With RPBE ΔSCF on r²SCAN+rVV10 geometries, we obtain for a C atom (bonded to 3 H and O) of intact adsorbed Hf(MeCp)2Me(OMe) on pristine molybdenum (110) substrate (surface coverage 0.65 nm⁻²) (remark: its lab check passed, but had no case like this; partly dissociated, with a bond stretched by over 18%; at best metastable, as a reacted form is lower) a C 1s binding energy (referenced to the Fermi level, calibrated to one measured line) of 286.39 eV.
Calculations on an isolated Rh adatom on a 1T-PtS₂ monolayer with PBEsol (remark: the same calculation in r2SCAN+rVV10 missed its lab check on metal adatoms) yield an adatom adsorption energy E_ads (gas-phase atom as zero, negative if bound) of -3.892 eV.
Calculations on a Co atom (bonded to 5 C and Co; one of 2 alike) of intact adsorbed dicobalt hexacarbonyl tert-butylacetylene on clean monoclinic HfO₂(1̄11) surface (surface coverage 0.76 nm⁻²) with PBEsol ΔSCF on r²SCAN+rVV10 geometries (remark: not checked against measurements; at best metastable, as a reacted form is lower; less sure for a transition metal in a compound) yield a core-level Co 2p3/2 binding-energy shift (relative to Co bonded to 5 C and Co in gaseous CCTBA) of -1.31 eV.
Calculations on Hf on Al's site next to Mg on Al's site in rhombohedral LaAlO3 (R-3c) (charge 0, atom: O with 1 Mg at 1.95 Å, 1 Hf at 1.98 Å and 4 La at 2.40 to 3.11 Å, 1.9 Å from the defect) with r²SCAN ΔSCF (remark: such values missed their lab check) yield an O 1s binding energy shift with respect to the pristine bulk of -0.09 eV, an O 1s initial-state CLS vs. defect-free bulk of 0.06 eV and a screening contribution to the O 1s binding-energy shift with respect to the pristine crystal of -0.15 eV.
Calculations on the band of the O-H stretch of weakly hydrogen-bonded OH bonded to Si (the lower in wavenumber of 2 such; one mode per cell) at the reacting site before the step O-H* + RuCp2 → O-Ru(C5H5)* + CpH on OH-terminated α-cristobalite SiO₂(101) with 4.9 single Si-OH groups per nm² (slab model with a cell area of 1.6 nm²) with PBEsol yield an avg. bond length (stretching bonds) of 0.984 angstrom.
Calculations on an antiparallel bilayer of CdI2 midway between AbC AcB and AbC BaC stacking (sites lettered from the bottom, anions in capitals) with rev-vdW-DF2 (remark: not checked against measurements; sensitive to the choice of valence shells) yield a relative energy ΔE (reference: AbC AcB stacking) of 17.44 meV per unit cell and a vdW gap d_vdW (atomic plane to atomic plane) of 3.553 angstrom.
With RPBE//rev-vdW-DF2, we obtain for the reaction MoO2Cl2* → MoO2Cl* + Cl* on Si-terminated Mo3Si(110) precovered with 7.4 Cl per nm² (1.35 nm² cell) (remark: the layer rearranges into a higher form than its reference, and a lower one may exist; the barrier may be too high, as the path starts above the reactants' lowest state; the saddle is mainly another motion than the bond's breaking; the reactant is unbound in this method, so this means little) an ETS − EIS, with the adsorbed reactant as initial state of 1.53 eV.
Calculations on iridium on the hafnium site in 1T-hafnium disulfide with DD-RSH-CAM yield an emission bandwidth at 300 K for electron capture by a center of charge 0 of 0.32 eV.
Calculations on the reaction Cu(hfac)(cod)(g) + 1/2 HCOOH(g) → Cu(s) + Hhfac(g) + cod(g) + 1/2 CO2(g) (Hhfac: hexafluoroacetylacetone (enol), cod: 1,5-cyclooctadiene, hfac: hexafluoroacetylacetonate) with r²SCAN+rVV10//rev-vdW-DF2 (remark: this method missed its lab check, putting depositions too far uphill) yield an electronic reaction energy ΔEr of 0.08 eV, a Gibbs free energy of reaction at 200 °C and 1 bar partial pressure of each gas of -0.75 eV, a Gibbs free energy of reaction at 300 °C and 1 bar partial pressure of each gas of -0.92 eV and a Gibbs free energy of reaction at 400 °C and 1 bar partial pressure of each gas of -1.07 eV.
Calculations on the reaction NH3(g) + CH3* → NH2* + CH4(g) (exchange with a surface group; the molecule's H atom bonds to the surface group's C atom, and the rest of the molecule stays on the surface) at a surface Ga atom on otherwise H-covered GaN(0001), strained by −3.0% in its plane (H on three top atoms in four, a neighbouring Ga bears H, 0.99 nm² cell) with transition-state theory on ωB97M-V//r²SCAN+rVV10 (remark: not checked against measurements) yield a log rate (base 10, s⁻¹ per free site) with the gas at 1 Torr as the initial state, at 700 °C of 3.4, a log rate (base 10, s⁻¹ per free site) with the gas at 1 Torr as the initial state, at 900 °C of 3.2, a log rate (base 10, s⁻¹ per free site) with the gas at 1 Torr as the initial state, at 1100 °C of 3.1, a log10(k/s⁻¹) from the adsorbed state at 700 °C of 5.0, a log10(k/s⁻¹) from the adsorbed state at 900 °C of 6.4 and a log10(k/s⁻¹) from the adsorbed state at 1100 °C of 7.4.
Calculations on P42/nmc tetragonal ZrO₂:(Al,H), Al on 6.25% of cation sites, H on 3.12% of anion sites (no applied stress, one SQS realization with cell contents Zr₃₀Al₂O₆₂H₂) with r2SCAN (remark: the same calculation in r2SCAN+rVV10 missed its lab check) yield a total energy difference with respect to the polar Pca2_1 polymorph of 0.3 meV per formula unit.
With PBEsol, we obtain for Ba₄Hf₃O₁₀ in the Ruddlesden-Popper structure ((001) film, in-plane biaxial strain of -2%, space group No. 64 (Cmce), axes of the ideal parent RP cell, a ≤ b) (remark: the same calculation in PBEsol on the r2SCAN+rVV10 structure missed its lab check) an ion-clamped dielectric constant in the a direction of 4.60, a bb component of the electronic dielectric tensor of 4.60 and a cc component of the high-frequency dielectric tensor ε∞ of 4.63.
With r²SCAN molecular dynamics, we obtain for the recoil ejection of Al(OH) from the surface of hydroxylated α-Al2O3(0001), with 5.1 terminal OH and 5.1 bridging OH per nm² (14.98 eV of recoil energy imparted along the outward normal to the entire Al(OH) moiety, attached via 3 Al–O bonds with its Al lying 2.31 Å beneath the topmost atom, 1.37 nm² simulation cell, 0 K, single run) an out-of-plane translational kinetic energy of the Al(OH) group at time 108.79 fs of 0.63 eV.
Calculations on interstitial H in the near-interface region of the Al₂SiO₅/GaN(0001) system (2.5 Å into the amorphous Al2SiO5 from interface 1, the Ga face, (0001), of GaN against Al2SiO5, bonded to 1 O at charge +1, bonded to 1 Al + 1 Si at charge -1) with r2SCAN (remark: one site in one model; a metastable level in HSE06; includes a wider rearrangement of the stack; the same calculation in HSE06 missed its lab check) yield an E(0/-1) − EV, with EV of GaN of 0.64 eV.
With PBEsol on HSE06 geometries, we obtain for Ag on Ti's site in rutile TiO2 (P42/mnm) (charge -2, spin 1/2, about C2h symmetry, nucleus: Ag with 6 O at 2.10 to 2.30 Å, part of the defect and with the most spin) (remark: transition-metal guests' couplings missed their lab check; the orbital term is left out, and may be large) an a_iso(¹⁰⁷Ag) of 36.1 MHz and a (A∥ − A_iso)/2 for ¹⁰⁷Ag of -27.4 MHz.
Calculations on hafnium on the titanium site in titanium nitride (Fm3̄m) (rich limits from the elemental reference phases or the onset of spontaneous vacancy formation, neglecting secondary compound phases) with r2SCAN (remark: not checked against measurements) yield a defect formation energy of dissolved Hf, Ti-rich chemical potentials, bulk Hf reference of -0.50 eV and a defect formation energy of dissolved Hf, N-rich chemical potentials, bulk Hf reference of -2.72 eV.
With HSE06 on r²SCAN geometries, we obtain for a Zn atom (bonded to 4 O; 3.09 Å from the defect) at an O vacancy holding one H (charge +1; as H on metal; the missing O was bonded to 1 Ga and 3 Zn; nearest metals Zn at 1.9 Å, Ga at 2.0 Å, Zn at 2.0 Å, Zn at 2.4 Å and Zn at 3.1 Å) in amorphous Ga-Zn-O with Ga:Zn = 1:5 (remark: such values missed their lab check; a learned potential made the glass) a ⁶⁷Zn C_Q of 19.7 MHz.
Calculations on a freestanding (110)-oriented rutile TiO₂ (P42/mnm) film 6 cation layers thick (unpassivated slab, 2×1 in-plane supercell, 1 Ce in place of Ti per 38 Å², dopants mid-slab) with PBEsol on r²SCAN+rVV10 geometries (remark: not checked against measurements) yield a solution energy (taking up fluorite CeO2 and giving off rutile TiO2) of 1.934 eV per Ce and an absolute difference in vacuum-level step between the doped and undoped films of 0.42 eV.
Calculations on the 180° domain wall on (11-20) in wurtzite Al0.083In0.917N (the armchair inversion boundary, one random arrangement of 240 sites) with r²SCAN+rVV10 yield a mean bond length dav of Al away from the domain wall of 1.925 angstrom, a mean bond length dav of In away from the domain wall of 2.156 angstrom, a mean Al bond length at the domain wall of 1.917 angstrom and a mean In bond length at the domain wall of 2.151 angstrom.
Calculations on a free-standing [110] NW (diameter 1.28 nm) of hafnium nitride (Fm3̄m) (modeled as a periodic Hf₁₈N₁₈ cell of 36 atoms) with r2SCAN (remark: this method missed its lab check on elements' work functions; magnetic here, unlike the bulk, perhaps spuriously) yield a workfunction ϕ of 3.66 eV.
With DD-r²SCAN, we obtain for rhenium on the indium site in ZB indium phosphide (spin magnetic moments of 2 and 1 μB in charge states +2 and +1, respectively) (remark: such barriers missed their lab check, and real ones can be far lower) a classical hole-capture energy barrier from the crossing of the configuration-coordinate curves, initial charge +1 of 0.09 eV and a Marcus activation energy for hole capture by the defect in charge state +1 of 0.08 eV.
Calculations on the etch step (*Ge)(*GeH)2Ge• + CF4(g) → (*Ge)(*GeH)2GeF + CF3(g) (the dangling bond taking F from CF4) on Ge(110), with one H on each top Ge atom (1.36 nm² cell) with RPBE//r²SCAN+rVV10 (remark: not checked against measurements) yield a ΔE_ads prior to reaction (< 0 when bound) of 0.04 eV, a net energy change from isolated reactants to isolated products of 0.63 eV, a reaction energy from separated reactants to adsorbed products of 0.76 eV and a desorption energy E_des of the volatile product of -0.13 eV.
Calculations on the reaction AlCpCl* → AlCl* + (Cp)* on Al/Ru-terminated RuAl(110) with rev-vdW-DF2 (remark: this method puts whole depositions too far uphill; an adsorbate's ring lies on the surface, and has nearly left its metal) yield a reaction energy at infinite separation of the adsorbed species of -0.31 eV.
Calculations on an interstitial Sc atom in fluorinated silicate glass (SiOF) containing 7% F (net charge +1, mean of per-cell minimum-energy sites) with r2SCAN (remark: this method missed its lab check; the glass is a bond-switching model) yield a nearest-neighbour distance from Sc of 1.82 angstrom.
With r²SCAN+rVV10, we obtain for the etch step (*Si)(*SiH)2Si(OCH3) + HCl(g) → (*Si)(*SiH)SiCl(OCH3) + *SiH2 (HCl breaking the Si-Si chain bond) on H/Si(110) at a coverage of one H on every top-layer Si atom (lateral cell size: 1.25 nm²) a Si-Cl distance at the transition state (a bond that the reaction forms) of 2.77 Å, a Si-H distance at the transition state (a bond that the reaction forms) of 1.65 Å, a scissile Cl–H bond length in the transition structure of 1.93 angstrom, a TS bond distance of the Si–Si bond cleaved in the reaction of 2.79 angstrom and a lower-bound value of the transition structure's imaginary frequency of 375 cm-1.
Calculations on an O vacancy (charge +2; 2.8 Å into the amorphous Al2O3 from the interface; nearest its centre are Al at 2.1 Å, O at 2.1 Å and O at 2.3 Å) in a stack of Al2O3 on Si(001) with PBEsol on HSE06 geometries (remark: atoms' shifts narrowly missed their lab check; one small model of the interface; includes a wider rearrangement of the stack) yield a change in initial-state O 1s binding energy caused by the defect at one atom 3.2 Å from its centre of 1.43 eV, a change in initial-state O 1s binding energy caused by the defect at one atom 3.3 Å from its centre of 0.57 eV, a defect-induced O 1s XPS binding energy shift in the initial-state approximation for the one atom of the lower-valued of 2 types located 3.4 Å from the center of the defect of 0.47 eV, an initial-state O 1s core-electron binding energy shift (ΔCEBE) induced by the defect on one atom lying 3.4 Å from its centre, the higher in value of 2 classes at that radius of 0.67 eV and a change in initial-state O 1s binding energy caused by the defect at one atom 3.5 Å from its centre of 0.89 eV.
With ωB97X-D3(BJ), we obtain for the transition state of the gas-phase protolysis Rh(CH2CHCHCH2)Cp + CH3CH2OH → Rh(CH2CHCHCH2)(CH3CH2O) + CpH (singlet path) a magnitude of the imaginary vibrational frequency of 1204 cm-1 and an overall charge on the first reactant's atoms by Hirshfeld (stockholder) partitioning of 0.09 e.
With PBEsol (partly with r²SCAN force constants) + T-matrix and Boltzmann transport, we obtain for Mn on In's site in zinc-blende InAs (F-43m) (charge -1, 5 unpaired electrons, no free-carrier scattering, 1e20 defects/cm³) (remark: the same calculation in r2SCAN missed its lab check on dopants that give free carriers; the defect's scattering is probably a little low; leaves out scattering by the defect's spin or reorientation; the change in the bonds probably reaches beyond the atoms calculated; the host's gap nearly or wholly closes in this functional) an average rate of phonon scattering by defects at 0.5 THz of 0.097 ns⁻¹, an average rate of phonon scattering by defects at 1 THz of 3.6 ns⁻¹, an average rate of phonon scattering by defects at 1.5 THz of 36 ns⁻¹ and an average rate of phonon scattering by defects at 2 THz of 36 ns⁻¹.
Calculations on a Ga atom (bonded to 5 O; 3.98 Å from the defect) at an O vacancy holding one H (charge -1; as H on metal; the missing O was bonded to 2 Ga and 1 Zn; nearest metals Ga at 1.5 Å, Ga at 1.5 Å, Zn at 2.1 Å, Zn at 3.5 Å and Zn at 3.6 Å) in a-In–Ga–Zn–O with cation ratio In:Ga:Zn = 1:4:1 with HSE06 on r²SCAN geometries (remark: such values missed their lab check; a learned potential made the glass; metals trap two of the electrons, and in HSE06 such forms are almost never as stable as charge +1) yield a quadrupole interaction constant C_Q of the ⁷¹Ga nucleus of -23.6 MHz.
Calculations on an N atom (in C2H6N; bonded to 2 C, and to Ga and In of the surface) of the adsorbed product of the step Hf(NMe2)3* → Hf(NMe2)2* + NMe2* (earlier: Hf(NMe2)4 dissociates at its bond to NMe2) on pristine am-InGaZnO₄ surface (surface coverage 0.86 nm⁻²) with r²SCAN ΔSCF on r²SCAN+rVV10 geometries (remark: its lab check passed, but had no case like this; one small patch, and a learned potential made the glass; the product may have lower forms) yield a N 1s core ionization energy (relative to the vacuum level of the surface with no adsorbate, calibrated using one experimental peak) of 404.94 eV.
Calculations on the reaction Ru(CH2CHCHCH2)(PhEt)* + O* → Ru(CH2CHCHCH)(PhEt)* + OH* on Ru(0001) (PhEt: ethylbenzene) with harmonic transition-state theory on optB88-vdW//rev-vdW-DF2 (remark: the same calculation in rev-vdW-DF2 missed its lab check on barriers; a bond is so stretched that an adsorbate may be little more than its pieces; the barrier may be far too high, as the path may not begin at the reactant's lowest pose) yield a log10 of the forward rate constant in s⁻¹ at 200 °C, per site at unit coverages of -5.4, a log10 of the forward rate constant in s⁻¹ at 300 °C, per site at unit coverages of -2.4 and a log10 of the forward rate constant in s⁻¹ at 400 °C, per site at unit coverages of -0.3.
Calculations on InGaZnO4 (R3m) with Pb on 6.25% of the Zn sites (7.7×10²⁰ cm⁻³) (crystal with Ga and Zn in separate layers, periodic array of neutral dopants, at the undoped r2SCAN lattice, site symmetry m, no spin-orbit coupling) with r2SCAN (remark: not checked against measurements; the conduction band edge is ill-defined) yield an E(lowest split CBM level, doped) − E_CBM(undoped) of -0.773 eV, a spectral weight of the lowest sublevel of the split CBM of 39 %, a change in energy on doping of the second-lowest level arising from the conduction band edge splitting of 0.391 eV and a spectral weight of the second-lowest level formed by splitting of the conduction band edge Ec of 60 %.